Calculated properties

Compound & System & Method & Remark & Adsorption energy E_ads (negative = bound) [eV] & Adsorption energy difference from the bare surface (positive if weaker) [eV] \\
\hline
chd adsorbed on Ru(0001) precovered with 9.8 O per nm² & 1.02 nm² cell, chd: 1,3-cyclohexadiene & optB88-vdW//rev-vdW-DF2 & the same calculation in rev-vdW-DF2 missed its lab check on clean surfaces; the layer rearranges into a higher form than its reference, and a lower one may exist & -1.40 & 0.89 \\